When Be on Ga's site next to Zr on Ga's site in beta-Ga2O3 (C2/m) (charge 0, at a 4-fold site of Ga and a 6-fold site of Ga, C1 symmetry, atom: the defect's Be, with 4 O as neighbours) is calculated with RPBE at r²SCAN's lattice, the Einstein wavenumber ν̃_E in the stiffest direction with the remaining atoms held fixed is 699 cm⁻¹.
We ran optB88-vdW on rev-vdW-DF2 geometries on an ordered monolayer of the alkyne C8H6 (R-C≡CH → RCC* + ½ H2, R = phenyl) on pristine Co(0001) (3.81 molecules per nm², 2 per cell) (remark: not checked against measurements) and found that its energy of reaction per attached molecule starting from the unfunctionalised substrate and the gas (negative if downhill) is -2.35 eV.
We ran HSE06 on r²SCAN geometries on an O atom (bonded to 1 In and 2 Ga; 3.84 Å from the defect) at an O vacancy (charge +2; the missing O was bonded to 1 In and 2 Ga; nearest metals Ga at 2.2 Å, In at 2.2 Å, Ga at 2.8 Å, Zn at 3.0 Å and In at 3.1 Å) in amorphous InGaZnO_x (In/Ga/Zn molar ratio 2/3/1) (remark: such values missed their lab check; a learned potential made the glass) and found that its nuclear quadrupole coupling constant C_Q of ¹⁷O is 5.39 MHz.
We ran LAK on r²SCAN geometries on MgZnO2, Pmc2₁ phase, with 6.25% of Zn replaced by Al (1.3 × 10^21 cm^-3) (ordered alloy, periodic array of neutral dopants, at the undoped r2SCAN lattice, no spin-orbit coupling) (remark: not checked against measurements) and found that its root-mean-square matrix element for electron scattering by dopants, multiplied by the cell volume, at wavevector transfer 0.74 Å⁻¹ and 1.26 eV from the band edge is 15 eV Å³.
We ran r²SCAN on tungsten substituting for nickel at the coincidence interface of NiAl(110) with body-centered cubic tantalum (110) (one solute atom per 0.70 nm², matched at 2:3 surface cells, rotated by 0°, Ta strained by 0.1% and 0.1%) (remark: not checked against measurements; an idealized interface, with no sites tried inside the Ta) and found that its ΔE_seg for the lowest-energy segregation site, bulk NiAl substitutional reference (negative = attractive) is -0.86 eV.
We ran TASK on a near-interface H interstitial at HfO2 on GaN(0001) (1.2 Å into the GaN from interface 1, the Ga face, (0001), of GaN against HfO2, bonded to 1 N at charge +1, bonded to 1 Ga + 1 Hf at charge -1) (remark: one site in one model; a metastable level in HSE06; includes a wider rearrangement of the stack; the H stays a proton, with its electrons on the stack's own atoms; the same calculation in HSE06 missed its lab check) and found that its Et − Ev (+1/0), GaN is 2.56 eV.
We ran r²SCAN+rVV10//rev-vdW-DF2 on the conversion of adsorbed N2O to adsorbed NO plus adsorbed nitrogen on Ru(0001) covered beforehand by 2.9 TMM per nm² (1.02 nm² cell, tmm: trimethylenemethane) (remark: the same calculation in rev-vdW-DF2 missed its lab check on clean surfaces' barriers) and found that its activation barrier relative to the adsorbed reactant is 0.24 eV, its activation energy of the reverse reaction from the separately adsorbed products is 2.34 eV, its transition-state energy relative to the gas-phase reactant is -1.07 eV and its ΔΔE_TS (covered − clean, each vs. gas phase) is 0.30 eV.
When the reaction NH3(g) + CH3* → NH2* + CH4(g) (exchange with a surface group; the molecule's H atom bonds to the surface group's C atom, and the rest of the molecule stays on the surface) at a surface B atom next to N on otherwise clean (10-10)-oriented GaN surface (a neighbouring N bears H, 1.32 nm² cell) is calculated with RPBE//r²SCAN+rVV10 (remark: not checked against measurements), the transition-state energy relative to the adsorbed state is 1.83 eV, the saddle-point energy relative to the separated reactants is 0.83 eV and the reverse barrier from the adsorbed products is 1.53 eV.
When an O atom (bonded to 2 In and 2 Zn; 2.97 Å from the defect) at an O vacancy (charge +2; the missing O was bonded to 3 In; nearest metals In at 2.4 Å, In at 2.5 Å, In at 3.0 Å, Zn at 3.1 Å and In at 3.2 Å) in amorphous In-Ga-Zn oxide (In:Ga:Zn = 3:1:1) is calculated with r²SCAN (remark: not checked against measurements; a learned potential made the glass; without the cell's charged background, about 0.2 eV higher per unit of positive charge; with the core hole its sign may differ), the ΔEB(O 1s, initial state) with respect to the pristine-film O average is 0.20 eV and the initial-state chemical shift of the O 1s XPS binding energy from the same atom's defect-free value is 0.26 eV.
We ran HSE06-D3(BJ)//r²SCAN+rVV10 with a ωB97M-V cluster correction on the reaction O-H* + O-Al(OiPr)2* → (O)2Al(OiPr)* + iPrOH (later ligand exchange; following O-H* + Al(OiPr)3 → O-Al(OiPr)2* + iPrOH; the grafted Al is bonded to one O and one OH of the surface) on amorphous SiO2 with 4.1 × 10¹⁴ OH groups/cm² (1.45 nm² cell) (remark: r2SCAN+rVV10 missed its lab check on barriers; one patch of a glass that a learned potential made) and found that its energy barrier is 0.19 eV, its reverse barrier from the adsorbed products is 0.40 eV and its effective activation barrier E_eff (maximum height of any state above any preceding state, desorption included) is 1.88 eV.
We ran a mean-field microkinetic model on optB88-vdW//rev-vdW-DF2 (worse than guessing on published processes) on tungsten thermal ALD on the W(110) surface by alternating WBr5 and N2H4 pulses (doses: 10 Pa for 2 s then 100 Pa for 10 s, with 5 s purges) (remark: this model missed its lab check; saturation is unsure, as dense layers rebuild the surface; no growth of W, with solid W2N favoured; that may be false, as this functional puts deposition too far uphill) and found that its net W GPC at 100 °C is 0.00 atoms/nm² and its net W GPC at 300 °C is 0.00 atoms/nm².
When a surface In atom (bonded to 5 O, and to O of the adsorbate; 1.3 Å below the adsorbate-free surface's top heavy atom) beside reacted acetylacetone (enol) (split into C5H7O2 (on In) and H (on O)) on hydroxylated (111) surface of bixbyite-type In2O3 with a bridging OH coverage of 3.4 nm⁻² (coverage 0.56 per nm²) is calculated with PBEsol ΔSCF on r²SCAN+rVV10 geometries (remark: other products may be lower), the In 3d5/2 BE shift from the substrate signal is 0.46 eV.